Compound; Symmetry; Theory; Re ε_r at 633 nm wavelength; Imaginary relative permittivity (2nk) at 633 nm
AgAu₃; P6₃/mmc; r²SCAN; -13; 3.4
Pd2AuIn2; P4/mbm; r²SCAN; -4.6; 18
TbZnSn; P6₃/mmc; r²SCAN; 4.0; 28
Na₂TlIn₆; R3̄m; r²SCAN; -26; 20
PtAlO2; R-3m; r²SCAN; -0.21; 3.5
Ti2Ta2VB6; Cmmm; r²SCAN; 1.6; 19
MgScZr₂N₄; Imma; r²SCAN; 1.7; 0.62
MgCu₄Ge; F4̄3m; r²SCAN; -17; 21